Formula, Symmetry, System, Functional, Remark, Semilocal IP [eV], χ (semilocal DFT) [eV]
monoclinic PbThO4(1 0 0) surface, "P21/c, monoclinic", -, r²SCAN+rVV10, about 1.0 eV more on a face of like energy, 6.02, 4.36
monoclinic Li8Zn4Al2VSbS16(1 1 -1) surface, "P2, monoclinic", -, r²SCAN+rVV10, from the mean of two faces 0.6 eV apart, 6.12, 4.58
BaZn3O4, P21/m, (100) surface, r²SCAN+rVV10, -, 3.06, 1.04
triclinic CuIn4SbF20(0 0 1) surface, "P-1, triclinic", -, r²SCAN+rVV10, -, 11.22, 10.04
tetragonal CsLaY2F10(1 0 1) surface, "I4/mmm, tetragonal", -, r²SCAN+rVV10, -, 8.73, 1.47
LiBiGa6O12, R-3, (10-10) surface, r²SCAN+rVV10, -, 7.45, 5.63
orthorhombic KVN2(0 1 0) surface, "Cmce, orthorhombic", -, r²SCAN+rVV10, -, 3.30, 1.86
orthorhombic Zn4(SH)S3Cl(0 1 0) surface, "Pmn21, orthorhombic", -, r²SCAN+rVV10, -, 7.66, 5.17
Th2B2O7, P-1, "(010) surface, against: SiC", r²SCAN, -, 6.71, 1.63
alpha-plumbous oxide(0 0 1) surface, -, -, r²SCAN+rVV10, -, 4.28, 2.90
orthorhombic La2WO6(1 0 2) surface, "P212121, orthorhombic", against: GaAs, r²SCAN, about 0.5 eV more on a face of like energy, 6.19, 2.36
monoclinic Cd7Zn2(OH)Se2S6Cl(0 0 1) surface, "P21/m, monoclinic", -, r²SCAN+D3, -, 7.04, 5.40
monoclinic Sr2BiInO6(0 0 1) surface, "P21/c, monoclinic", against: water, r²SCAN+rVV10, from the mean of two faces 1.6 eV apart; about 1.5 eV more on a face of like energy, 5.51, 3.96
hexagonal Rb4Lu3BiO8(10-11) surface, "P63/mmc, hexagonal", -, r²SCAN+rVV10, a learned potential puts a cut that couldn't be used 0.07 J/m² lower, 3.73, 0.72
β-GeSe2, P21/c, (001) surface, r²SCAN+rVV10, -, 6.04, 4.18
monoclinic TlGa5O8F2(0 0 1) surface, "C2/m, monoclinic", -, r²SCAN+rVV10, -, 10.09, 8.57
InBrF2, P3221, (0001) surface, r²SCAN+rVV10, a learned potential puts a cut that couldn't be used 0.06 J/m² lower, 8.88, 6.68
tetragonal Al2Ge2TeO10(1 0 0) surface, "P42/mnm, tetragonal", -, r²SCAN+rVV10, -, 8.72, 6.17
monoclinic Hg2(HF)(OH)2F2(0 0 1) surface, "P21, monoclinic", -, r²SCAN+rVV10, -, 8.28, 5.87
calcite-type AlBO3, R-3c, (10-14) surface, r²SCAN+rVV10, -, 8.34, 1.51
CsLaTh2O6, P21/m, (010) surface, r²SCAN, -, 3.46, -0.05
M'-type yttrium orthotantalate(0 1 0) surface, -, against: SiC, r²SCAN, -, 7.88, 3.24
LiAgF4, Cmc21, (110) surface, r²SCAN+rVV10, -, 9.09, 7.17
monoclinic KInSe2(1 0 1) surface, "C2/c, monoclinic", against: water, r²SCAN+rVV10, a learned potential puts a cut that couldn't be used 0.11 J/m² lower, 5.25, 3.19